DFT results

Crystal & Space group & Case & Theory & Result \\
\hline
Sr₂CaTcO₆ & I4/m & - & PBEsol & DOS near EF (about ±0.4 eV) 0.514 states/eV per atom \\
ordered In₀.₅Ga₀.₅Ag₃ & P4/mmm & - & PBEsol & DOS near EF (about ±0.4 eV) 0.303 states/eV per atom \\
1T-PtSe₂ & P3̄m1 & neutral oxygen in an interstitial position (Oᵢ), 27-atom supercell & OFR2 & DOS near EF (about ±0.4 eV) 0.203 states/eV per atom \\
TiMoC2 & R3m & Si substituting for C (site 2 of 2), 3.85% Si & r²SCAN & DOS near EF (about ±0.4 eV) 0.103 states/eV per atom \\
CoNi₂Cu₂Al₅ & P4mm & zinc on the aluminum site (ZnAl) (next to 6 Al, 4 Co and 4 Cu), site fraction 1/20 & r²SCAN & DOS near EF (about ±0.4 eV) 0.317 states/eV per atom; spin polarisation near the Fermi level 2.16 %; maximum spin magnetic moment on a single atom 0.716 μ_B \\
TiNb₄WC₄ & P1̄ & - & PBEsol & DOS near EF (about ±0.4 eV) 0.413 states/eV per atom \\
RhCu₂Al₃ & P4/mmm & germanium on the aluminum site (GeAl) (next to 6 Al, 4 Cu and 4 Rh), site fraction 1/12 & optB86b-vdW & DOS near EF (about ±0.4 eV) 0.343 states/eV per atom \\
TaNb₂Fe₈Al & P3m1 & neutral antisite aluminum on the iron sublattice (AlFe) (site 4 of 4), 36-atom supercell & PBEsol & DOS near EF (about ±0.4 eV) 1.172 states/eV per atom; spin polarisation near the Fermi level -2.30 %; total magnetization of the cell 14.2 μ_B; maximum spin magnetic moment on a single atom 1.161 μ_B \\
Hf₂ZrAgN & P2/m & phosphorus on the nitrogen site (PN), site fraction 1/6 & PBEsol & DOS near EF (about ±0.4 eV) 0.632 states/eV per atom \\
ordered Sr₀.₅Ca₀.₅ZnSi & P3̄m1 & neutral silicon self-interstitial (Siᵢ), 24-atom supercell & LDA & DOS near EF (about ±0.4 eV) 0.361 states/eV per atom \\
La₂Y₆AgAu₃ & I4mm & - & SOGGA & DOS near EF (about ±0.4 eV) 1.022 states/eV per atom; mixing enthalpy with respect to P4/mmm LaY₃Ag₂ and P4/mmm LaY₃Au₂ -1.897 meV atom⁻¹ \\
Hf₆TiC₅N₂ & Cm & - & HSE06 & DOS near EF (about ±0.4 eV) 0.151 states/eV per atom \\
ZrTiGe & I4/mmm & - & r2SCAN+SOC & DOS near EF (about ±0.4 eV) 0.930 states/eV per atom \\
MgSc₂Si₂ & P4/mbm & yttrium on the scandium site (YSc), site fraction 1/12 & r²SCAN & DOS near EF (about ±0.4 eV) 0.350 states/eV per atom \\
beta-SrSi₂ & - & - & HSE06 & DOS near EF (about ±0.4 eV) 0.248 states/eV per atom \\
YPd₉In₂ & P4/mmm & silver on the palladium site (AgPd) (site 4 of 4), site fraction 1/18 & LDA & DOS near EF (about ±0.4 eV) 0.605 states/eV per atom \\